Relaxed structures from a DFT study of an adatom of N on free-standing monolayer GaS

They can include metastable forms and reference structures, such as a clean host or a free molecule. Learned potentials proposed many of the starting structures, and made any amorphous part.

A slab (Ga72NS72, net moment 1 μB), relaxed in HSE06:
145
Lattice="21.5908 0 0 -10.7954 18.6982 0 0 0 21" pbc="T T F"
S 7.184 2.083 8.034
S 10.781 2.085 8.008
S 14.38 2.087 8.004
S 17.983 2.094 8.024
S -1.797 5.191 8.036
S 8.987 5.205 8.027
S 12.581 5.208 8.011
S 16.184 5.208 8.009
S -3.592 8.31 8.013
S 0.01 8.301 8.037
S 3.607 8.307 8.045
S 7.202 8.324 8.047
S 10.789 8.327 8.036
S 14.385 8.325 8.02
S -5.389 11.426 8.021
S -1.789 11.421 8.026
S 1.813 11.422 8.032
S 5.415 11.436 8.05
S -3.594 14.538 8.037
S 0.009 14.537 8.02
S 3.613 14.543 8.037
S -1.8 17.654 8.008
S 1.789 17.656 7.999
S 5.382 17.657 8.009
S -0.009 2.051 8.126
S 3.588 2.077 8.076
S 1.799 5.178 8.066
S 5.395 5.195 8.051
S 12.586 11.445 8.057
S 9.011 11.454 8.072
S -7.2 14.551 8.101
S 7.224 14.564 8.084
S 10.818 14.581 8.149
S -5.4 17.652 8.06
S 9.004 17.685 8.142
S -9.019 17.677 8.193
Ga 7.213 0.002 9.089
Ga 10.793 0.004 9.068
Ga 14.376 0.006 9.066
Ga 17.939 0.026 9.103
Ga 5.395 3.12 9.122
Ga 8.99 3.124 9.088
Ga 12.582 3.127 9.07
Ga 16.175 3.131 9.077
Ga 19.767 3.126 9.125
Ga -0.003 6.227 9.113
Ga 3.598 6.233 9.119
Ga 7.196 6.242 9.107
Ga 10.788 6.243 9.09
Ga 14.383 6.242 9.077
Ga 17.986 6.234 9.082
Ga -5.393 9.343 9.08
Ga -1.794 9.342 9.09
Ga 1.806 9.347 9.103
Ga 5.402 9.356 9.112
Ga 8.999 9.366 9.117
Ga 12.591 9.357 9.103
Ga -7.183 12.442 9.112
Ga -3.588 12.455 9.093
Ga 0.012 12.461 9.09
Ga 3.607 12.467 9.105
Ga 7.204 12.479 9.135
Ga -5.376 15.575 9.128
Ga -1.786 15.581 9.086
Ga 1.805 15.586 9.083
Ga 5.4 15.597 9.113
Ga 3.627 0.014 9.152
Ga 1.791 3.112 9.156
Ga 10.805 12.479 9.163
Ga -8.967 15.595 9.213
Ga 8.996 15.607 9.197
Ga 21.564 0.017 9.286
Ga 7.26 0 11.547
Ga 10.799 0.005 11.529
Ga 14.343 0.01 11.527
Ga 8.993 3.125 11.549
Ga 12.577 3.13 11.531
Ga 16.158 3.141 11.538
Ga 14.379 6.241 11.538
Ga 17.978 6.241 11.544
Ga -5.382 9.322 11.541
Ga -1.767 15.577 11.548
Ga 1.805 15.585 11.545
Ga 3.732 0.009 11.603
Ga 17.848 0.035 11.55
Ga 1.781 3.114 11.615
Ga 5.397 3.121 11.585
Ga 19.738 3.158 11.585
Ga -0.006 6.231 11.576
Ga 3.599 6.235 11.58
Ga 7.197 6.242 11.568
Ga 10.788 6.241 11.552
Ga -1.79 9.337 11.552
Ga 1.806 9.347 11.565
Ga 12.592 9.349 11.565
Ga 5.4 9.355 11.574
Ga 8.999 9.364 11.579
Ga -7.143 12.376 11.567
Ga -3.571 12.44 11.556
Ga 0.016 12.458 11.551
Ga 3.604 12.465 11.566
Ga 7.198 12.478 11.595
Ga 10.807 12.485 11.626
Ga -5.331 15.548 11.587
Ga 5.387 15.598 11.577
Ga -8.87 15.426 11.679
Ga 8.985 15.634 11.656
Ga 21.4 0.073 11.764
S 7.209 2.074 12.624
S 10.79 2.08 12.602
S 14.363 2.089 12.596
S 17.929 2.11 12.629
S -1.829 5.23 12.64
S 5.404 5.202 12.643
S 8.997 5.197 12.623
S 12.586 5.2 12.608
S 16.172 5.212 12.608
S -3.592 8.303 12.618
S 0.005 8.311 12.629
S 3.602 8.314 12.639
S 7.2 8.317 12.638
S 10.796 8.31 12.632
S 14.397 8.309 12.613
S -5.347 11.371 12.634
S -1.775 11.411 12.62
S 1.807 11.423 12.628
S 5.396 11.428 12.644
S -3.537 14.512 12.633
S 0.02 14.535 12.615
S 3.591 14.543 12.625
S -1.759 17.653 12.618
S 1.776 17.663 12.608
S 5.295 17.675 12.636
S 3.606 2.082 12.673
S -0.066 2.188 12.711
S 1.799 5.206 12.652
S 8.999 11.436 12.663
S 12.616 11.413 12.652
S -7.062 14.402 12.685
S 7.177 14.548 12.666
S 10.818 14.569 12.71
S -5.272 17.632 12.651
S 8.747 17.707 12.686
S -8.429 17.405 12.988
N -9.997 17.732 13.001

A slab (Ga72NS72, charge +1, net moment 2 μB), relaxed in r2SCAN+rVV10:
145
Lattice="21.4627 0 0 -10.7314 18.5873 0 0 0 21" pbc="T T F"
S 14.29 2.073 8.041
S 12.503 5.173 8.048
S 16.082 5.176 8.042
S -3.576 8.267 8.043
S -5.358 11.356 8.048
S -1.782 17.549 8.048
S 1.783 17.551 8.042
S 5.35 17.554 8.048
S -0.018 2.067 8.124
S 3.567 2.058 8.124
S 7.143 2.071 8.078
S 10.717 2.071 8.051
S 17.865 2.078 8.051
S 1.787 5.147 8.1
S -1.795 5.177 8.052
S 5.359 5.155 8.093
S 8.93 5.169 8.068
S 0.008 8.253 8.071
S 3.581 8.252 8.082
S 7.152 8.262 8.083
S 10.72 8.268 8.067
S 14.297 8.27 8.05
S -1.778 11.353 8.06
S 1.799 11.352 8.068
S 5.375 11.359 8.08
S 8.946 11.368 8.09
S 12.51 11.366 8.076
S 0.01 14.45 8.059
S -7.142 14.454 8.091
S -3.566 14.45 8.068
S 3.587 14.453 8.068
S 7.166 14.466 8.095
S 10.733 14.469 8.118
S -5.357 17.547 8.091
S 8.932 17.571 8.118
S -8.969 17.57 8.207
Ga 7.189 0.007 9.132
Ga 10.738 0.005 9.12
Ga 14.29 0.009 9.117
Ga 17.832 0.025 9.135
Ga 8.944 3.107 9.141
Ga 12.506 3.109 9.122
Ga 16.068 3.115 9.118
Ga 19.626 3.131 9.14
Ga 10.723 6.2 9.138
Ga 14.292 6.202 9.122
Ga 17.868 6.207 9.119
Ga -1.787 9.286 9.133
Ga 1.793 9.29 9.149
Ga 12.512 9.288 9.139
Ga 16.096 9.284 9.12
Ga -3.565 12.375 9.133
Ga 0.011 12.385 9.137
Ga 3.582 12.389 9.147
Ga 14.32 12.358 9.132
Ga -8.927 15.464 9.148
Ga -5.337 15.474 9.149
Ga -1.768 15.487 9.132
Ga 1.795 15.491 9.131
Ga 5.36 15.499 9.147
Ga 21.403 0.032 9.215
Ga 1.773 3.102 9.188
Ga 5.373 3.105 9.176
Ga -0.011 6.195 9.151
Ga 3.576 6.196 9.167
Ga 7.152 6.198 9.157
Ga 5.365 9.293 9.157
Ga 8.94 9.293 9.156
Ga 7.153 12.392 9.162
Ga 10.729 12.383 9.171
Ga 8.931 15.501 9.18
Ga -7.124 18.585 9.151
Ga 7.267 0.012 11.568
Ga 10.756 0.007 11.559
Ga 14.27 0.013 11.556
Ga 17.758 0.036 11.569
Ga 3.866 0.066 11.575
Ga 1.757 3.098 11.621
Ga 5.382 3.112 11.618
Ga 8.952 3.112 11.58
Ga 12.505 3.112 11.56
Ga 16.051 3.125 11.557
Ga 19.581 3.189 11.574
Ga -0.014 6.2 11.591
Ga 3.574 6.199 11.604
Ga 7.156 6.199 11.597
Ga 10.725 6.2 11.577
Ga 14.289 6.202 11.56
Ga 17.855 6.222 11.557
Ga -1.784 9.284 11.572
Ga 1.793 9.292 11.587
Ga 5.364 9.294 11.596
Ga 8.941 9.29 11.595
Ga 12.513 9.278 11.578
Ga 16.103 9.269 11.558
Ga 14.354 12.288 11.568
Ga -3.55 12.361 11.571
Ga 0.017 12.382 11.574
Ga 3.581 12.388 11.585
Ga 7.15 12.391 11.599
Ga 10.727 12.37 11.614
Ga 12.609 15.205 11.572
Ga -5.291 15.446 11.583
Ga -1.749 15.481 11.571
Ga 1.799 15.491 11.57
Ga 5.355 15.499 11.586
Ga 8.927 15.517 11.614
Ga 21.159 0.176 11.652
S 10.731 2.066 12.644
S 14.282 2.075 12.636
S 17.827 2.098 12.646
S 12.511 5.168 12.646
S 16.075 5.181 12.636
S -3.581 8.266 12.648
S 14.307 8.261 12.644
S 0.022 14.447 12.65
S 1.783 17.555 12.647
S 3.571 2.043 12.704
S 7.173 2.06 12.667
S -0.111 2.206 12.705
S -1.834 5.219 12.665
S 1.781 5.163 12.677
S 5.364 5.165 12.685
S 8.944 5.166 12.665
S 0.001 8.261 12.658
S 3.576 8.261 12.673
S 7.153 8.262 12.672
S 10.73 8.259 12.664
S -5.329 11.315 12.658
S -1.769 11.345 12.65
S 12.533 11.346 12.665
S 1.796 11.355 12.661
S 5.366 11.36 12.671
S 8.941 11.36 12.682
S -7.047 14.337 12.687
S -3.526 14.427 12.657
S 3.579 14.456 12.656
S 7.151 14.463 12.67
S 10.747 14.474 12.7
S -5.209 17.521 12.687
S -1.733 17.544 12.658
S 5.294 17.566 12.661
S 8.763 17.58 12.7
N -9.712 17.993 12.814
S -8.379 17.227 12.959

A slab (Ga72NS72, charge +1, net moment 2 μB), relaxed in rev-vdW-DF2:
145
Lattice="21.6599 0 0 -10.83 18.7581 0 0 0 21" pbc="T T F"
S 10.818 2.089 8.024
S 14.424 2.09 8.018
S 18.032 2.094 8.034
S -1.81 5.22 8.032
S 9.014 5.216 8.041
S 12.62 5.219 8.022
S 16.231 5.221 8.018
S -3.609 8.342 8.018
S 0.007 8.328 8.046
S 10.819 8.343 8.041
S 14.429 8.345 8.024
S -5.407 11.46 8.023
S -1.795 11.457 8.033
S 1.816 11.457 8.042
S -3.6 14.583 8.042
S 0.01 14.583 8.033
S 3.621 14.587 8.046
S -1.798 17.71 8.023
S 1.801 17.712 8.018
S 5.404 17.715 8.031
S -0.017 2.077 8.12
S 3.6 2.082 8.099
S 7.21 2.09 8.051
S 1.802 5.194 8.077
S 5.408 5.204 8.066
S 3.613 8.328 8.056
S 7.217 8.338 8.056
S 5.424 11.464 8.056
S 9.027 11.472 8.065
S 12.625 11.469 8.051
S -7.206 14.585 8.065
S 7.233 14.6 8.077
S 10.826 14.599 8.098
S -5.404 17.706 8.065
S 9.022 17.734 8.12
S -9.052 17.731 8.182
Ga 3.641 0 9.131
Ga 7.257 0.008 9.125
Ga 10.838 0.005 9.112
Ga 14.423 0.009 9.113
Ga 17.996 0.027 9.143
Ga 9.029 3.136 9.131
Ga 12.623 3.136 9.113
Ga 16.217 3.142 9.115
Ga 19.805 3.159 9.143
Ga -0.012 6.252 9.147
Ga 7.219 6.255 9.147
Ga 10.823 6.256 9.128
Ga 14.425 6.258 9.114
Ga 18.033 6.263 9.113
Ga -1.804 9.372 9.125
Ga 1.808 9.376 9.141
Ga 5.414 9.379 9.149
Ga 9.022 9.377 9.147
Ga 12.628 9.37 9.131
Ga 16.244 9.369 9.113
Ga -3.598 12.489 9.125
Ga 0.011 12.499 9.129
Ga 3.614 12.503 9.141
Ga 14.451 12.469 9.125
Ga -9.01 15.603 9.129
Ga -5.386 15.614 9.143
Ga -1.785 15.629 9.125
Ga 1.812 15.634 9.125
Ga 5.409 15.641 9.146
Ga 21.61 0.028 9.24
Ga 1.79 3.133 9.189
Ga 5.426 3.136 9.167
Ga 3.609 6.254 9.159
Ga 7.218 12.505 9.159
Ga 10.827 12.49 9.167
Ga 9.011 15.641 9.188
Ga 7.33 0.013 11.583
Ga 10.854 0.007 11.573
Ga 14.402 0.013 11.573
Ga 17.925 0.036 11.598
Ga 3.901 0.071 11.582
Ga 1.772 3.129 11.644
Ga 5.434 3.142 11.631
Ga 9.036 3.14 11.592
Ga 12.621 3.139 11.574
Ga 16.201 3.152 11.576
Ga 19.761 3.216 11.598
Ga -0.015 6.257 11.609
Ga 3.607 6.256 11.619
Ga 7.222 6.256 11.609
Ga 10.824 6.256 11.589
Ga 14.421 6.258 11.574
Ga 18.019 6.279 11.574
Ga -1.802 9.37 11.586
Ga 1.809 9.377 11.601
Ga 5.414 9.379 11.61
Ga 9.023 9.375 11.609
Ga 12.628 9.363 11.592
Ga 16.25 9.355 11.573
Ga 14.483 12.404 11.584
Ga -3.584 12.476 11.586
Ga 0.016 12.496 11.588
Ga 3.613 12.502 11.601
Ga 7.215 12.506 11.618
Ga 10.825 12.48 11.631
Ga 12.718 15.343 11.58
Ga -5.342 15.589 11.6
Ga -1.767 15.623 11.586
Ga 1.815 15.633 11.586
Ga 5.403 15.642 11.608
Ga 9.006 15.658 11.643
Ga 21.374 0.165 11.711
S 3.608 2.065 12.735
S 7.24 2.08 12.698
S 10.831 2.085 12.674
S 14.413 2.094 12.67
S 17.991 2.118 12.69
S 1.798 5.215 12.713
S 5.415 5.213 12.716
S 9.027 5.213 12.694
S 12.626 5.215 12.676
S 16.222 5.229 12.67
S -1.852 5.268 12.701
S -3.615 8.343 12.68
S 0 8.338 12.691
S 3.609 8.338 12.704
S 7.219 8.337 12.702
S 10.828 8.334 12.694
S 14.439 8.336 12.675
S -5.38 11.421 12.69
S 12.649 11.447 12.698
S -1.787 11.45 12.682
S 1.811 11.46 12.693
S 5.414 11.463 12.704
S 9.022 11.461 12.716
S -7.117 14.474 12.719
S -3.56 14.56 12.69
S 0.02 14.58 12.682
S 3.609 14.588 12.691
S 7.213 14.593 12.712
S 10.845 14.6 12.734
S -5.262 17.684 12.72
S -1.751 17.706 12.689
S 1.797 17.717 12.68
S 5.342 17.727 12.701
S -0.112 2.232 12.751
S 8.842 17.738 12.751
N -9.809 18.171 12.931
S -8.464 17.394 12.982

A slab (Ga128NS128, charge +1, net moment 2 μB), relaxed in r2SCAN+rVV10:
257
Lattice="28.617 0 0 -14.3085 24.783 0 0 0 21" pbc="T T F"
S 14.299 2.068 8.039
S 17.872 2.069 8.034
S 21.445 2.071 8.04
S 16.083 5.17 8.037
S 19.659 5.172 8.032
S 23.237 5.175 8.041
S -3.581 8.271 8.043
S 14.296 8.268 8.05
S 17.872 8.27 8.037
S 21.453 8.271 8.034
S -5.365 11.363 8.037
S 19.667 11.366 8.039
S -7.149 14.455 8.042
S -3.568 14.452 8.045
S -1.778 17.548 8.048
S 0.008 20.647 8.045
S -1.784 23.747 8.041
S 1.785 23.748 8.037
S 5.355 23.748 8.043
S -0.02 2.066 8.143
S 3.567 2.057 8.137
S 7.147 2.068 8.089
S 10.724 2.068 8.057
S 25.019 2.077 8.064
S 1.784 5.145 8.11
S -1.798 5.177 8.061
S 5.358 5.15 8.1
S 8.934 5.164 8.073
S 12.508 5.168 8.052
S 3.577 8.246 8.084
S 0.004 8.252 8.074
S 7.149 8.254 8.081
S 10.723 8.264 8.066
S 1.796 11.349 8.067
S -1.781 11.354 8.053
S 5.369 11.352 8.075
S 8.942 11.359 8.074
S 12.513 11.365 8.066
S 16.086 11.367 8.052
S 0.011 14.45 8.054
S 3.587 14.451 8.065
S 7.162 14.457 8.075
S 10.735 14.464 8.081
S 14.303 14.464 8.073
S 17.879 14.461 8.057
S -8.932 17.547 8.056
S -5.356 17.549 8.051
S 1.8 17.549 8.054
S 5.377 17.553 8.067
S 8.955 17.561 8.084
S 12.527 17.567 8.1
S 16.091 17.56 8.09
S -10.717 20.647 8.107
S -7.143 20.646 8.074
S -3.568 20.647 8.051
S 3.585 20.648 8.053
S 7.164 20.653 8.074
S 10.744 20.665 8.11
S 14.311 20.665 8.138
S -8.932 23.741 8.108
S -5.354 23.745 8.055
S 8.926 23.751 8.061
S 12.509 23.767 8.143
S -12.544 23.764 8.226
Ga 7.197 0.005 9.144
Ga 10.752 0.003 9.124
Ga 14.313 0.004 9.113
Ga 17.874 0.006 9.112
Ga 21.434 0.011 9.121
Ga 8.954 3.106 9.147
Ga 12.521 3.104 9.123
Ga 16.087 3.106 9.111
Ga 19.652 3.11 9.109
Ga 23.215 3.119 9.122
Ga 10.73 6.201 9.139
Ga 14.301 6.202 9.121
Ga 17.871 6.204 9.11
Ga 21.441 6.209 9.109
Ga 25.016 6.215 9.121
Ga -1.793 9.294 9.131
Ga 8.94 9.295 9.149
Ga 12.514 9.297 9.136
Ga 16.087 9.297 9.121
Ga 19.662 9.299 9.111
Ga 23.241 9.301 9.112
Ga -3.575 12.386 9.12
Ga 0.005 12.387 9.133
Ga 3.58 12.388 9.144
Ga 7.155 12.391 9.15
Ga 10.729 12.392 9.148
Ga 14.303 12.39 9.139
Ga 17.88 12.387 9.124
Ga 21.462 12.386 9.114
Ga -5.356 15.477 9.12
Ga -1.779 15.482 9.124
Ga 1.796 15.485 9.133
Ga 5.37 15.488 9.144
Ga 16.096 15.476 9.148
Ga 19.682 15.47 9.124
Ga 17.903 18.548 9.144
Ga -7.137 18.567 9.134
Ga -3.561 18.578 9.124
Ga 0.011 18.582 9.123
Ga 3.583 18.585 9.132
Ga 7.156 18.587 9.15
Ga -5.339 21.68 9.134
Ga -1.774 21.683 9.12
Ga 1.794 21.685 9.119
Ga 5.363 21.689 9.131
Ga 3.61 -0.002 9.167
Ga 24.98 0.027 9.154
Ga 28.559 0.033 9.235
Ga 1.774 3.103 9.202
Ga 5.377 3.103 9.185
Ga 26.775 3.136 9.154
Ga -0.015 6.199 9.159
Ga 3.575 6.196 9.173
Ga 7.156 6.197 9.16
Ga 1.789 9.292 9.15
Ga 5.365 9.291 9.155
Ga 8.944 15.491 9.155
Ga 12.52 15.487 9.16
Ga 10.73 18.588 9.173
Ga 14.31 18.575 9.186
Ga -12.502 21.657 9.166
Ga -8.91 21.666 9.162
Ga 8.932 21.696 9.159
Ga 12.508 21.695 9.202
Ga 17.866 0.008 11.55
Ga 16.087 3.107 11.549
Ga 19.644 3.114 11.547
Ga 17.87 6.205 11.548
Ga 21.433 6.214 11.547
Ga 19.661 9.297 11.549
Ga 7.279 0.009 11.58
Ga 10.781 0.003 11.561
Ga 14.321 0.005 11.551
Ga 21.402 0.016 11.559
Ga 24.902 0.04 11.587
Ga 3.871 0.066 11.591
Ga 1.754 3.102 11.635
Ga 5.388 3.111 11.627
Ga 8.966 3.11 11.586
Ga 12.529 3.106 11.561
Ga 23.194 3.131 11.56
Ga 26.726 3.197 11.588
Ga -0.021 6.209 11.598
Ga 3.573 6.201 11.61
Ga 7.16 6.199 11.599
Ga 10.736 6.202 11.577
Ga 14.304 6.202 11.559
Ga 24.996 6.24 11.559
Ga -1.798 9.3 11.569
Ga 1.787 9.297 11.587
Ga 5.365 9.295 11.593
Ga 8.943 9.295 11.587
Ga 12.518 9.295 11.574
Ga 16.09 9.294 11.559
Ga 23.234 9.306 11.55
Ga -3.575 12.385 11.558
Ga 0.003 12.39 11.57
Ga 3.579 12.391 11.582
Ga 7.154 12.391 11.588
Ga 10.73 12.39 11.586
Ga 14.305 12.385 11.577
Ga 17.883 12.38 11.562
Ga 21.465 12.378 11.551
Ga 19.697 15.445 11.562
Ga -5.35 15.469 11.559
Ga -1.777 15.481 11.561
Ga 1.794 15.486 11.57
Ga 5.366 15.488 11.582
Ga 8.941 15.489 11.593
Ga 12.52 15.482 11.599
Ga 16.098 15.463 11.586
Ga -7.117 18.55 11.572
Ga 17.94 18.475 11.58
Ga -3.552 18.573 11.562
Ga 0.013 18.582 11.561
Ga 3.58 18.585 11.57
Ga 7.15 18.586 11.587
Ga 10.724 18.587 11.609
Ga 14.308 18.561 11.628
Ga 16.187 21.397 11.59
Ga -8.86 21.638 11.595
Ga -5.315 21.672 11.572
Ga -1.763 21.682 11.558
Ga 1.795 21.686 11.557
Ga 5.356 21.69 11.569
Ga 8.921 21.697 11.598
Ga 12.498 21.712 11.635
Ga 28.31 0.176 11.673
S 10.749 2.062 12.645
S 14.31 2.067 12.63
S 17.868 2.072 12.625
S 21.421 2.081 12.633
S 12.523 5.165 12.642
S 16.09 5.168 12.629
S 19.654 5.175 12.625
S 23.217 5.191 12.633
S -3.601 8.289 12.64
S 14.307 8.262 12.641
S 17.878 8.265 12.629
S 21.448 8.273 12.625
S -5.368 11.361 12.632
S -1.79 11.361 12.641
S 16.097 11.355 12.643
S 19.674 11.357 12.631
S -7.136 14.434 12.637
S -3.566 14.447 12.636
S 17.897 14.443 12.646
S 0.005 14.453 12.644
S -5.336 17.532 12.642
S -1.772 17.545 12.638
S 1.794 17.552 12.643
S -3.542 20.638 12.642
S 0.014 20.647 12.636
S 3.575 20.653 12.641
S -1.759 23.746 12.637
S 1.786 23.751 12.632
S 5.33 23.757 12.64
S 3.573 2.046 12.716
S 7.182 2.059 12.674
S 24.971 2.105 12.658
S -0.117 2.212 12.718
S -1.846 5.231 12.67
S 1.777 5.169 12.684
S 5.366 5.165 12.689
S 8.951 5.165 12.665
S -0.009 8.271 12.658
S 3.574 8.264 12.673
S 7.154 8.261 12.668
S 10.733 8.262 12.655
S 1.788 11.361 12.656
S 5.365 11.359 12.663
S 8.943 11.359 12.662
S 12.52 11.357 12.656
S 14.311 14.448 12.665
S 3.578 14.456 12.654
S 7.153 14.457 12.662
S 10.731 14.456 12.668
S -8.892 17.497 12.661
S 16.117 17.534 12.675
S 5.363 17.554 12.656
S 8.938 17.556 12.672
S 12.518 17.553 12.689
S -10.618 20.528 12.699
S -7.092 20.617 12.661
S 7.14 20.655 12.658
S 10.72 20.659 12.684
S 14.323 20.666 12.716
S -8.778 23.715 12.699
S -5.29 23.735 12.661
S 8.855 23.765 12.67
S 12.333 23.777 12.718
N -13.289 24.193 12.836
S -11.955 23.424 12.968

A slab (Ga72NS72, net moment 1 μB), relaxed in rev-vdW-DF2:
145
Lattice="21.6599 0 0 -10.83 18.7581 0 0 0 21" pbc="T T F"
S 10.815 2.087 7.945
S 14.425 2.087 7.936
S -1.808 5.223 7.938
S 12.618 5.216 7.936
S 16.232 5.217 7.931
S -3.609 8.346 7.924
S 14.428 8.345 7.932
S -5.407 11.465 7.928
S -1.792 11.459 7.943
S 0.013 14.585 7.948
S -1.799 17.711 7.942
S 1.81 17.712 7.938
S 7.201 2.086 7.977
S 18.033 2.085 7.952
S 1.801 5.179 8.007
S 5.4 5.186 7.996
S 9.008 5.21 7.961
S 0.009 8.325 7.962
S 3.612 8.319 7.974
S 7.212 8.327 7.972
S 10.817 8.341 7.951
S 1.818 11.455 7.956
S 5.423 11.46 7.969
S 9.024 11.467 7.974
S 12.624 11.473 7.954
S -7.21 14.594 7.97
S -3.6 14.588 7.955
S 3.626 14.588 7.962
S 7.235 14.601 7.99
S 10.823 14.6 7.993
S -5.421 17.715 8.016
S 5.422 17.718 7.962
S -0.016 2.057 8.08
S 3.588 2.053 8.065
S -9.057 17.727 8.098
S 9.051 17.742 8.066
Ga 10.838 0 9.03
Ga 14.437 0.006 9.034
Ga 12.623 3.132 9.029
Ga 16.226 3.135 9.031
Ga 10.819 6.255 9.041
Ga 14.426 6.259 9.022
Ga 18.038 6.264 9.019
Ga -1.804 9.372 9.033
Ga 12.627 9.382 9.036
Ga 16.242 9.379 9.017
Ga -7.211 12.492 9.032
Ga -3.601 12.495 9.032
Ga 0.011 12.499 9.04
Ga -1.79 15.629 9.04
Ga 1.816 15.633 9.04
Ga 7.248 0.002 9.056
Ga 18.031 0.019 9.081
Ga 1.784 3.118 9.147
Ga 5.409 3.113 9.111
Ga 9.018 3.127 9.053
Ga 19.808 3.158 9.06
Ga -0.011 6.244 9.065
Ga 3.602 6.242 9.084
Ga 7.209 6.244 9.068
Ga 1.809 9.373 9.055
Ga 5.412 9.374 9.063
Ga 9.018 9.378 9.057
Ga 3.617 12.503 9.054
Ga 7.222 12.508 9.069
Ga 10.827 12.509 9.07
Ga -5.397 15.614 9.069
Ga 5.42 15.64 9.065
Ga 9.026 15.641 9.108
Ga 12.641 15.599 9.087
Ga -7.223 18.725 9.133
Ga 21.645 0.007 9.261
Ga 7.32 0 11.509
Ga 10.86 0.001 11.489
Ga 14.425 0.01 11.494
Ga 17.987 0.029 11.537
Ga 9.023 3.13 11.513
Ga 12.621 3.136 11.489
Ga 16.209 3.145 11.491
Ga 19.758 3.23 11.505
Ga 3.601 6.248 11.543
Ga 7.21 6.244 11.528
Ga -0.016 6.255 11.528
Ga 10.821 6.257 11.501
Ga 14.421 6.263 11.481
Ga 18.018 6.292 11.478
Ga -1.804 9.374 11.493
Ga 1.81 9.376 11.515
Ga 5.413 9.377 11.522
Ga 9.02 9.378 11.517
Ga 12.627 9.381 11.496
Ga 16.244 9.376 11.476
Ga -7.189 12.456 11.488
Ga -3.589 12.482 11.493
Ga 0.016 12.497 11.499
Ga 3.617 12.503 11.513
Ga 7.221 12.507 11.528
Ga 10.831 12.513 11.531
Ga -8.955 15.538 11.538
Ga -5.353 15.589 11.527
Ga -1.769 15.622 11.501
Ga 1.82 15.632 11.5
Ga 5.416 15.641 11.526
Ga 1.756 3.115 11.604
Ga 5.4 3.104 11.572
Ga 9.022 15.652 11.566
Ga -7.028 18.726 11.6
Ga 21.526 0.117 11.748
S 7.24 2.072 12.624
S 10.831 2.083 12.587
S 14.414 2.095 12.584
S 17.993 2.124 12.61
S 1.794 5.228 12.643
S 5.408 5.202 12.636
S 9.026 5.211 12.607
S 12.626 5.217 12.584
S 16.222 5.234 12.573
S -1.867 5.291 12.613
S -0.003 8.345 12.6
S 3.61 8.34 12.619
S 7.218 8.333 12.612
S 10.83 8.338 12.598
S 14.436 8.343 12.576
S -3.624 8.357 12.583
S -5.39 11.436 12.587
S -1.787 11.452 12.588
S 1.812 11.461 12.603
S 5.416 11.461 12.613
S 9.026 11.46 12.615
S 12.647 11.46 12.595
S -7.133 14.498 12.618
S -3.553 14.555 12.603
S 0.025 14.579 12.593
S 3.613 14.587 12.604
S 7.212 14.586 12.628
S 10.842 14.594 12.64
S -5.236 17.671 12.649
S -1.737 17.702 12.605
S 1.812 17.716 12.593
S 5.367 17.726 12.617
S 3.593 2.044 12.679
S -0.156 2.279 12.668
S 8.89 17.719 12.69
S -8.519 17.361 12.991
N -9.638 18.518 13.076
